DFT results

4H-silicon carbide, pair made of interstitial O and interstitial O (O_i–O_i), 4H polytype, charge -1, spin 1/2, about C1 symmetry, nucleus: C with 4 Si at 1.86 to 1.90 Å, 2.92 Å from the atom with the most spin; HSE06 (remark: this charge is never the stable one); smallest-magnitude principal component of the carbon-13 HFC tensor: 6.42 MHz; intermediate-magnitude principal value of the ¹³C hyperfine tensor: 6.52 MHz; largest-magnitude principal component of the carbon-13 HFC tensor: 16.5 MHz; core-polarization contribution to the ¹³C isotropic hyperfine coupling constant: -3.23 MHz